Computed values

compound & case & theory & remark & decadic logarithm of the rate of passage over the barrier (s⁻¹ per empty site) starting from gas at 1 Torr and 100 °C & decadic logarithm of the rate of passage over the barrier (s⁻¹ per empty site) starting from gas at 1 Torr and 200 °C & decadic logarithm of the rate of passage over the barrier (s⁻¹ per empty site) starting from gas at 1 Torr and 300 °C & decadic logarithm of the rate of passage over the barrier (s⁻¹ per empty site) starting from gas at 1 Torr and 400 °C & base-10 logarithm of the forward reaction rate constant (s⁻¹) from the adsorbed complex at 100 °C & base-10 logarithm of the forward reaction rate constant (s⁻¹) from the adsorbed complex at 200 °C \\
\hline
SiO2(101) (α-cristobalite, 4.9 single silanols/nm²) & reaction O-SiH2(NEt2)* + NH3 → O-SiH(NH2)(NEt2)* + H2 (co-reactant's ligand exchange; following O-H* + SiH2(NEt2)2 → O-SiH2(NEt2)* + HNEt2; the grafted Si is bonded to one O of the surface), calculated in a cell of 1.63 square nanometers & transition-state theory on RPBE//r²SCAN+rVV10 & r2SCAN+rVV10 missed its lab check on barriers; a higher saddle may lie on the way & -14.3 & -11.0 & -8.8 & -7.2 & -7.6 & -3.5 \\